DFT results

Crystal & Space group & System & Theory & Result & experimental value \\
\hline
AlNi intermetallic & #166 & under biaxial strain of +3% in the (0001) plane & GGA-PBEsol & cell parameter a 2.782 angstrom; c lattice constant 11.40 angstrom; crystal density 5.585 g cm⁻³; average nearest-neighbor distance ⟨dNN⟩ 2.488 angstrom; minimum distance from Al to its nearest neighbors 2.488 angstrom; longest Al bond length in the first coordination shell 2.782 angstrom & unstrained AlNi (Pm-3m): density 5.86 g/cm³ \\
Zr2GaBi intermetallic & #38 & - & GGA-PBEsol & cell parameter a 4.074 angstrom; length of lattice vector b 3.918 angstrom; c lattice constant 10.75 angstrom; crystal density 8.922 g cm⁻³; average nearest-neighbor distance ⟨dNN⟩ 2.748 angstrom; minimum distance from Ga to its nearest neighbors 2.639 angstrom & - \\
Cs2Al2SO3 & R-3m & +1.5% biaxial strain in the (0001) plane & GGA-PBE & cell parameter a 5.926 angstrom; c lattice constant 16.89 angstrom; crystal density 3.876 g cm⁻³; average nearest-neighbor distance ⟨dNN⟩ 2.277 angstrom; minimum distance from S to its nearest neighbors 2.364 angstrom; longest S bond length in the first coordination shell 2.364 angstrom & - \\
CdSnO2 (cadmium tin oxide) & #129 & - & HSE06@PBE & calculated energy band gap 1.52 eV & - \\